formula; space group; method; result
TiPd4Cu; C2/m; r2SCAN; "reflectance at 450 nm 65 %; reflectance at 550 nm 61 %; reflectance at 633 nm 60 %; reflectance at 650 nm 60 %"
tetragonal La₂Pd₄AuAl₃; P4̄m2, No. 115; r2SCAN; "interband part of Im ε(ω) at a photon energy of 3 eV 7.8; interband part of Im ε(ω) at a photon energy of 5 eV 6.2"
AgZnGaS3; Cm; HSE06; "calculated minimum vertical gap between the valence and conduction bands 1.99 eV; calculated band gap with SOC 1.94 eV"
Sc3Zr; P-6m2; r2SCAN; avg. Im ε_inter for λ from 800 to 2500 nm 29